DFT results

- free-standing (100) slab of polar orthorhombic (Pca21) Hf$_{0.5}$Zr$_{0.5}$O$_2$ with 6 cation layers, alternating hafnium and zirconium planes, polar along c, oxygen atoms added in peroxide form, 2 for every 26 Å² of each face: HSE06 on r²SCAN+rVV10 geometries (remark: not checked against measurements; the bare film is only metastable) energy of the peroxide-bearing film minus that of the bare film and the O$_2$ consumed, per added O 0.530 eV, ionisation energy minus that of the adsorbate-free film (taken from the bulk valence band edge, mean of both sides) 1.29 eV